Computed values

compound  case  method  remark  result
(110) surface of germanium with every outermost atom terminated by a single hydrogen atom  etch step (*Ge)(*GeH)2GeF + HCl(g) → (*GeH)2GeClF + *GeH (HCl breaking the Ge-Ge back bond), simulation box with 1.36 nm² in-plane area  HSE06-D3(BJ)//r²SCAN+rVV10 with a ωB97M-V cluster correction  not checked against measurements  E_ads of the reactant (negative if bound) -0.31 eV; energy change on forming the product from the separated reactants -0.23 eV
Re diffusion in bulk Rh  -  DFT-r2SCAN  this method missed its lab check; not relaxed in its magnetic state  activation energy for diffusion (including any defect formation energy) 4.43 eV